[PBEsol + Landauer transport] CsCl-type NiAl bicrystal with Cl-for-Ni substitution at its Σ5 (210)[001] symmetric tilt boundary, solute coverage 5.45 atoms/nm² (remark: the same calculation in r2SCAN missed its lab check on pure metals' clean boundaries; the solute changed the boundary's structure; may not be converged): added area-specific resistance vs. the undoped boundary = 1.09 fΩ m², RA product = 1.87 fΩ m², mean electron reflection probability = 65.7 %, ballistic Landauer conductance per unit area = 0.3505 ×10¹⁵ S/m²
[PBEsol + Landauer transport] O at the asymmetric 35.4° grain boundary (1 -4 1)/(-11 -4 5) (Σ27) in L12 Al3Sc, lowest-energy configuration from the search, coverage 1.88 nm⁻² (remark: the same calculation in r2SCAN missed its lab check on pure metals' clean boundaries): added area-specific resistance vs. the undoped boundary = 0.32 fΩ m², RA product = 2.07 fΩ m², mean electron reflectivity seen from the (1 4̄ 1) grain = 54.7 %, mean electron reflectivity seen from the (1̄1 4̄ 5) grain = 53.8 %, ballistic Landauer conductance per unit area = 0.2623 ×10¹⁵ S/m²
[r2SCAN + Landauer transport] aluminum at a Σ5 (001) twist grain boundary in face-centered cubic iridium, Ir-site substitution, solute areal density 2.71 nm⁻² (remark: this method missed its lab check on pure metals' clean boundaries; may not be converged): added area-specific resistance vs. the undoped boundary = 0.135 fΩ m², RA product = 0.739 fΩ m², mean electron reflection probability = 60.0 %, ballistic Landauer conductance per unit area = 0.8114 ×10¹⁵ S/m²
[LAK + Landauer transport] C at the symmetric tilt GB in hcp Ru with boundary plane (202̄1) and tilt axis [12̄10], interstitial, 4.18 solute atoms/nm² (remark: the same calculation in r2SCAN missed its lab check on pure metals' clean boundaries; may not be converged): added area-specific resistance vs. the undoped boundary = 0.050 fΩ m², RA product = 0.516 fΩ m², mean electron reflection probability = 43.8 %, ballistic Landauer conductance per unit area = 0.8476 ×10¹⁵ S/m²
[LAK + Landauer transport] interstitial F at the (011) twin boundary in C54 TiSi2, 0.88 solute atoms per nm², with a the shortest axis and c the longest (remark: the same calculation in r2SCAN missed its lab check on pure metals' clean boundaries; may not be converged): added area-specific resistance vs. the undoped boundary = 0.268 fΩ m², RA product = 1.08 fΩ m², mean electron reflection probability = 39.9 %, ballistic Landauer conductance per unit area = 0.3699 ×10¹⁵ S/m²
[r2SCAN + Landauer transport] C substituting for Si at the Σ3 (112)[1-10] symmetric tilt grain boundary in fluorite CoSi2, solute coverage 2.89 atoms/nm² (remark: this method missed its lab check on pure metals' clean boundaries; the solute changed the boundary's structure; may not be converged): added area-specific resistance vs. the undoped boundary = 0.99 fΩ m², RA product = 2.70 fΩ m², mean electron reflection probability = 68.7 %, ballistic Landauer conductance per unit area = 0.2543 ×10¹⁵ S/m²
[LAK + Landauer transport] N at the Σ5 (210)[001] symmetric tilt grain boundary in fcc Cu, interstitial, 1.17 solute atoms/nm² (remark: the same calculation in r2SCAN missed its lab check on pure metals' clean boundaries): added area-specific resistance vs. the undoped boundary = 0.19 fΩ m², RA product = 0.336 fΩ m², mean electron reflection probability = 28.0 %, ballistic Landauer conductance per unit area = 0.8315 ×10¹⁵ S/m²
[r2SCAN + Landauer transport] solute C at the Σ11 (332) [11̄0] symmetric tilt boundary of a bcc Mo bicrystal, interstitial, 4.3 solute atoms/nm² (remark: this method missed its lab check on pure metals' clean boundaries; may not be converged): added area-specific resistance vs. the undoped boundary = 0.129 fΩ m², RA product = 1.04 fΩ m², mean electron reflection probability = 55.7 %, ballistic Landauer conductance per unit area = 0.5338 ×10¹⁵ S/m²